Computed values

Within PBEsol, FePt4Zn (P4/mmm) (-4.5% biaxial strain in the (001) plane) (remark: doubtful) is found to have a minimum first-shell coordination distance d_min of Zn of 2.621 angstrom.

Rb3KZn2Pb2 (Pm, no. 6) was studied in r2SCAN, where its minimum first-shell coordination distance d_min of Zn equals 2.654 angstrom and its longest center-to-vertex distance in the Zn coordination polyhedron equals 2.660 angstrom.

AuZn5 (P21/m) was studied in r2SCAN, where its minimum first-shell coordination distance d_min of Zn equals 2.590 angstrom and its longest center-to-vertex distance in the Zn coordination polyhedron equals 3.019 angstrom.

Within PBEsol, Mn6ZnSn (Pm, no. 6) is found to have a minimum first-shell coordination distance d_min of Zn of 2.571 angstrom and a longest center-to-vertex distance in the Zn coordination polyhedron of 2.728 angstrom.

Within r2SCAN, Ba2ZnAl (Imm2, no. 44) (-2.25% biaxial strain in (100), no Poisson relaxation) (remark: doubtful: the k-mesh, or the interpolation on it, may be too coarse) is found to have a minimum first-shell coordination distance d_min of Zn of 2.546 angstrom and a longest center-to-vertex distance in the Zn coordination polyhedron of 2.546 angstrom.